Simulation summary

1. an O vacancy near the interface of amorphous Al2O3 on amorphous InGaZn4O7, 5.1 Å into the amorphous Al2O3 from interface 2, at a site bonded to 3 Al, Fermi level at the VBM of amorphous InGaZn4O7, against O2 molecules: r2SCAN (remark: one site in one model; a lower structure may be missing; not checked against measurements) formation energy (charge +2) 0.01 eV
2. SiH3SiH2 adsorbate on Si-terminated TaSi2(10-12) bearing 9.2 Cl atoms nm⁻², periodic surface cell of 1.53 square nanometres: optB88-vdW//rev-vdW-DF2 (remark: the same calculation in rev-vdW-DF2 missed its lab check on clean surfaces; the surface itself rearranges; the layer rearranges into a higher form than its reference, and a lower one may exist; may include a further rebuilding of the surface; the layer is metastable) formation energy (against SiH4(g) and H2(g)) 0.59 eV, change in adsorption energy from the clean surface (positive if weaker) 1.59 eV